HSE06 gives a Ga vacancy with added H near the interface of amorphous SiO2 on β-Ga2O3(-201) (2.5 Å into the β-Ga2O3 from interface 1) (remark: one site in one model; this method missed its lab check) an isotropic 17O hyperfine parameter at the most spin-polarized atom in charge state +2 of -43.9 MHz.
HSE06 predicts that oxygen-vacancy–nitrogen complex near the interface of an amorphous HfO$_{2}$ film on amorphous SiO$_{2}$ (within non-crystalline HfO$_{2}$, 5.5 Å from interface no. 1) (remark: one site in one model; this method missed its lab check) has an isotropic 17O hyperfine parameter at the most spin-polarized atom in charge state +2 of -42.9 MHz.